Calculated properties

At the DFT (LDA) level, FeCo3Mn4 (Im-3m) shows a total magnetic moment per atom of 1.87 μ_B/atom.

At the DFT-PBEsol level, NaLi2AcP2 (P-3m1) (-3% biaxial strain in the (0001) plane) shows a calculated Eg^dir of 0.956 eV.

According to SCAN+rVV10, LuNbS4 (C2/c) has a calculated E_gap of 0.46 eV.

At the BLYP level, monoclinic CuRhTe₄ (P2/m) (at 2 GPa) shows a D(E) averaged from about 0.2 eV below to about 0.2 eV above EF of 0.402 states/eV per atom.

At the B3LYP level, monoclinic In₂C₃N₆ (C2/m) (+3% axial strain in the [100] direction) shows a calculated E_gap of 2.50 eV.

According to DFT-HSE06, SrPd2Sn2 (C2/m) has a D(E) averaged from about 0.2 eV below to about 0.2 eV above EF of 0.352 states/eV per atom.

At the DD-r2SCANH level, monoclinic Ga₂AlAg₃O₆ (C2/m) shows a calculated Eg^dir of 2.976 eV.

At the PBEsol+D3(BJ) level, orthorhombic HSF (P2₁2₁2₁) (remark: doubtful: it relaxed to a cell whose proportions differ from the given one's by over 8%) shows a calculated Eg^dir of 2.309 eV.